Crystal; Symmetry; System; Method; Vibrational energy ħω of F in the fixed host (lowest of three modes) [meV]; Vibrational energy ħω of F in the fixed host (middle of three modes) [meV]; Vibrational energy ħω of F in the fixed host (highest of three modes) [meV]
PtAl₂; Fm-3m; fluorine trapped by the platinum vacancy, fluorine with 2 Al in its first coordination shell; r2SCAN meta-GGA; 18; 37; 38